First-principles data

wurtzite Al0.67Sc0.33N containing 16.7 at.% gadolinium relative to total cations, fully relaxed, single Al24Sc16Gd8N48 SQS by r2SCAN+rVV10 => mean BEC of Al perpendicular to c 2.70 e, Z*33(Al), mean, with axis 3 along c 2.72 e, mean BEC of Sc perpendicular to c 3.05 e, Z*33(Sc), mean, with axis 3 along c 3.33 e, mean BEC of Gd perpendicular to c 3.22 e, Z*33(Gd), mean, with axis 3 along c 3.41 e
wz-AlN:Mg,Ti with 16.7% Mg and 16.7% Ti as percentages of all cation sites, fully relaxed, single Al32Mg8Ti8N48 SQS by r2SCAN+rVV10 => mean BEC of Al perpendicular to c 2.64 e, Z*33(Al), mean, with axis 3 along c 2.78 e, mean BEC of Mg perpendicular to c 1.87 e, Z*33(Mg), mean, with axis 3 along c 2.07 e, mean BEC of Ti perpendicular to c 3.43 e, Z*33(Ti), mean, with axis 3 along c 3.72 e